First-principles data

HSE run on BaRhGe3 [I4mm], (100) surface, 9.0 Å film finished: calculated electronic band gap = 0.0 eV
rMS-RPBEl run on MgHf2Ni2 [P4/mbm, No. 127], (100)-oriented surface, 3.6 Å slab finished: work function φ = 3.4 eV
r2SCAN+D3(BJ)-ATM run on Sr2Cu4SnGe3 [P-4m2, No. 115] finished: near-Fermi-level density of states (DOS, window half-width ≈ 0.4 eV) = 0.394 states/eV per atom
HSE run on Ta2TiNb3Mo10 [Amm2] finished: average volume per atom = 16 A^3/atom
LDA run on InBiO2 [R-3m, No. 166], (11-20)-oriented surface, 8.4 Å slab (remark: doubtful: it includes the strain energy of another functional's geometry) finished: γ_surf = 1.0 J/m2
SOGGA run on W2TiMoTe8 [P1], neutral W vacancy, 24-atom cell finished: near-Fermi-level density of states (DOS, window half-width ≈ 0.4 eV) = 0.717 states/eV per atom
HSE run on CaGa2SiN4 [I-42m, No. 121], neutral Si vacancy (V_Si), 32-atom supercell finished: calculated widest DOS gap near the Fermi level EF = 1.258 eV, calculated E_gap (HOMO-LUMO) = 1.258 eV, cell spin magnetic moment = 4 μ_B, maximum spin magnetic moment on a single atom = 0.713 μ_B
HSE run on CoNiCu2 [P3m1, No. 156] (remark: doubtful: it includes the strain energy of another functional's geometry) finished: ΔHf = 0.0 eV atom⁻¹
r2SCAN+D3(BJ) run on HfSbSe4 [C2/m, No. 12] finished: ΔHf = -0.9 eV atom⁻¹
GGA-PBEsol run on WInO4 [Cmmm, No. 65] finished: Debye temperature from elastic constants = 451.4 K
WC run on CoAgAl2 [Fm-3m], (110) surface, 6.4 Å film finished: work function φ = 4.5 eV
PBEsol+DMFT run on MoRh2Ni [Amm2, No. 38] finished: calculated electronic band gap = 0.0 eV